First-principles data

Compound & Case & Theory & Strain energy [meV atom⁻¹] & Uniaxial stress (tension positive) [GPa] \\
\hline
rutile tin dioxide & +2.4% uniaxial strain along [100], other dimensions held & optB88-vdW & 4.419 & 4.524 \\